* EuHg$_{3}$(0001) slab in P6$_{3}$/mmc, 10.1 Å thick: DFT-r2SCAN (remark: not the ground state) surface energy 0.58 J/m^2
* TaW$_{2}$Mo(110) slab in P4mm, 6.7 Å thick: SG4 (remark: doubtful: it includes the strain energy of another functional's geometry) surface energy 3.54 J/m^2
* CoAlF6 in R-3, (10-10) face, 4.3-Å-thick slab: DFT-PBEsol (remark: doubtful: the cells may differ in a second way, such as a distortion that only some of them made, so their differences needn't come from the stated change) surface energy 0.37 J/m^2
* Sc3SeS2 in Immm, (100) surface, 5.5 Å film: HSE12s (remark: doubtful: it includes the strain energy of another functional's geometry) surface energy 0.96 J/m^2
* ordered Cd$_{0.6}$Hg$_{0.4}$Se$_{0.2}$Te$_{0.8}$(11$\bar{2}$0) slab in R3m, 6.8 Å thick: DFT-PBEsol surface energy 0.25 J/m^2
* MgIn$_{2}$Ga(110) slab in I$\bar{4}$m2, 6.6 Å thick: DFT-r2SCAN surface energy 0.54 J/m^2
* CuInSn(101) slab in P4$_{2}$/mmc, 14.6 Å thick: DFT-r2SCAN surface energy 0.63 J/m^2
* ScAgZn$_{2}$(110) slab in Fm$\bar{3}$m, 4.5 Å thick: DFT-PBEsol surface energy 1.27 J/m^2
* La2PdZn in P21/m, (010) surface, 9.2 Å film: DFT-r2SCAN surface energy 0.89 J/m^2
* ordered In$_{0.8}$Ga$_{0.2}$As$_{0.2}$Sb$_{0.8}$(100) slab in I$\bar{4}$m2, 4.5 Å thick: DFT-PBEsol surface energy 0.40 J/m^2
* Au$_{7}$Ag$_{5}$(010) slab in C2/m, 13.0 Å thick: EAM (force field) surface energy 1.23 J/m^2
* LaFe2Si in R-3m, (11-20) surface, 8.1 Å film: DFT-r2SCAN surface energy 1.50 J/m^2
* half-Heusler ScPtSn(110) slab, 9.0 Å thick: BEEF-vdW surface energy 1.17 J/m^2
* TiNb$_{3}$C$_{3}$(11$\bar{2}$0) slab in R3m, 6.2 Å thick: DFT-PBEsol surface energy 3.43 J/m^2
* Ag$_{4}$Zn$_{5}$(100) slab in I4/mmm, 16.5 Å thick: DFT-r2SCAN surface energy 1.10 J/m^2
* Sr2ZnNAs in P21/m, (100) surface, 13.0 Å film: PBEsol+U (remark: doubtful: it includes the strain energy of another functional's geometry) surface energy 0.63 J/m^2
* Y3Ru2Ge4 in C2/m, (010) surface, 6.4 Å film: DFT-r2SCAN surface energy 1.56 J/m^2
* Ni$_{5}$Si(010) slab in Cmmm, 20.4 Å thick: DFT-r2SCAN (remark: doubtful) surface energy 2.56 J/m^2
* Cu4ZrS4 in I-42m, (001) surface, 21.4 Å film: DFT-HSE06 surface energy 0.19 J/m^2
* Ca$_{3}$Ni$_{2}$Ga$_{4}$(010) slab in C2/m, 8.6 Å thick: DFT-r2SCAN surface energy 1.07 J/m^2
* Ti$_{2}$V$_{2}$C$_{3}$N(11$\bar{2}$0) slab in R$\bar{3}$m, 4.4 Å thick: SevenNet-l3i5 (machine-learned potential) surface energy 3.18 J/m^2
* Co$_{2}$CuSn$_{4}$(10$\bar{1}$1) slab in R$\bar{3}$m, 10.5 Å thick: HSE03 (remark: doubtful: it includes the strain energy of another functional's geometry) surface energy 1.07 J/m^2
* Au$_{2}$Cu(001) slab in I4/mmm, 5.5 Å thick: DFT-PBEsol surface energy 1.00 J/m^2
* PtSn$_{4}$(101) slab in P4/nbm, 8.5 Å thick: DFT-PBEsol surface energy 0.65 J/m^2
* WAlO4 in Cmmm, (100) surface, 6.3 Å film: DFT-PBEsol surface energy 1.86 J/m^2
* Sb2Se3 in P21/m, (010) surface, 8.0 Å film: SOGGA (remark: doubtful: it includes the strain energy of another functional's geometry) surface energy 0.32 J/m^2
* Cu8Sn in I4/mmm, (100) surface, 7.8 Å film: DFT (LDA) (remark: doubtful: it includes the strain energy of another functional's geometry) surface energy 1.66 J/m^2
* ordered W$_{1.5}$Mo$_{0.5}$Cr(110) slab in P4/mmm, 4.3 Å thick: r2SCAN+rVV10 surface energy 3.57 J/m^2
* K2LiInAs2 in Cmce, (110) surface, 14.8 Å film: optPBE-vdW (remark: doubtful: it includes the strain energy of another functional's geometry) surface energy 0.55 J/m^2
* MnPdTe4 in C2/m, (010) surface, 8.0 Å film: MACE-MPA-0 (machine-learned potential) surface energy 0.51 J/m^2
* Mg$_{4}$In$_{3}$(0001) slab in P6$_{3}$/m, 5.3 Å thick: HISS (remark: doubtful: it includes the strain energy of another functional's geometry) surface energy 0.51 J/m^2
* Zr6RuIn in R-3, (10-10) surface, 11.7 Å film: DFT-PBEsol surface energy 1.87 J/m^2